Simulation summary

DFT-HSE06 run on scheelite-type lithium scandium tetrafluoride finished: high-frequency dielectric constant = 2.32, optical refractive index = 1.52, birefringence Δn = 0.024, reflectivity below the band gap = 0.043, α_e = 4.52 Å³ per formula unit
r2SCAN and HSE06 run on Li2CoGeS4 (Pc) (remark: signs depend on the cell's orientation) finished: piezo constant e11 = -0.18 C/m², piezo constant e12 = 0.11 C/m², piezo constant e13 = 0.12 C/m², piezo constant e15 = -0.05 C/m², piezo constant e24 = 0.06 C/m², piezo constant e26 = 0.08 C/m²
r2SCAN+rVV10 run on KLaTe2 (R-3m), at 300 K finished: median group velocity v_g of the heat carriers in the direction of maximum thermal conductivity = 1.1 km/s, median lifetime of the phonons responsible for heat conduction along the easiest heat-flow direction = 15 ps
DFT-r2SCAN run on open-framework Si (Si24) (Cmcm), at 600 K finished: median group velocity of heat-carrying phonons along the direction of lowest thermal conductivity = 3.3 km/s, median lifetime of phonons carrying heat along the worst-conducting direction = 41 ps
r2SCAN+rVV10 run on CsNdCdTe3 (Cmcm), at 300 K finished: heat-carrier mean free path (median) = 14 nm, median group velocity of heat-carrying phonons = 1.3 km/s, κ-weighted median phonon relaxation time = 11 ps
DFT-r2SCAN run on Bi2S6O21 (P-1) finished: highest polar LO phonon frequency = 1406 cm^-1
DFT-r2SCAN run on RbHoO2 (R-3m) finished: c_v at 298 K = 0.308 J/(g K)
r2SCAN + spin-orbit coupling run on SrO2 (C2/c), holes finished: Seebeck coefficient (1e+18 cm⁻³ doping, 300 K) = 796 μV/K, Seebeck coefficient (1e+19 cm⁻³ doping, 300 K) = 598 μV/K, Seebeck coefficient (1e+20 cm⁻³ doping, 300 K) = 401 μV/K, Seebeck coefficient (1e+21 cm⁻³ doping, 300 K) = 212 μV/K
r2SCAN+rVV10 run on Rb2Hg3Se4 (Ibam) finished: average on-site force constant of Rb = 23 N/m, average on-site force constant of Hg = 94 N/m, average on-site force constant of Se = 90 N/m
r2SCAN+U run on CaMgCoF6 (P-31c) finished: formation energy relative to the convex hull = 26 meV per atom, density = 3.43 g/cm³
DFT-r2SCAN run on Sc6Pd7Al16 (Fm-3m) finished: mean vibrational wavenumber of the Sc sublattice = 183 cm^-1, mean vibrational wavenumber of the Pd sublattice = 127 cm^-1, mean vibrational wavenumber of the Al sublattice = 267 cm^-1
DFT-PBEsol run on Sr4Pd5P5 (Cmcm) finished: ρ (I ∥ a) at 300 K = 22 μΩ·cm, b-axis resistivity at 300 K = 56 μΩ·cm, resistivity ρ_c at T = 300 K = 78 μΩ·cm
r2SCAN+rVV10 run on NbS4 (C2/c), at 300 K finished: 50% quantile of the κ_L-weighted phonon frequency distribution for a 100 nm grain size = 76 cm^-1, 90% quantile of the κ_L-weighted phonon frequency distribution for a 100 nm grain size = 138 cm^-1
DFT-r2SCAN run on Zn2Sc2O5 (R3m) finished: ordinary refractive index = 2.040, refractive index for polarisation parallel to the c-axis = 1.993
DFT-r2SCAN run on LaAcO2Te (I4mm), at 600 K finished: median group velocity of heat-carrying phonons along the direction of lowest thermal conductivity = 1.6 km/s, median lifetime of phonons carrying heat along the worst-conducting direction = 12 ps
DFT-r2SCAN run on Y4GeO8 (Pnma), at 300 K finished: lattice thermal conductivity κ_L = 3.6 W/m-K, κ_lat without phonon-isotope scattering = 3.6 W/m-K, lattice thermal conductivity at a grain size of 100 nm = 2.9 W/m-K, phononic thermal diffusivity = 1.5 mm²/s, ρc_v = 2.39 MJ/(m³ K), heat-capacity-weighted anharmonic phonon linewidth as a percentage of frequency = 2.0